DFT results

PBE+D3(BJ) gives a sheet of HfSnS2Se2 (space group Pm) (1 layer) (remark: doubtful) a work function of 5.94 eV.

DFT (PBEsol) gives a thin (311)-oriented layer of Au (about 9 Å thick, with Al for the outermost Au) a work function of 4.65 eV.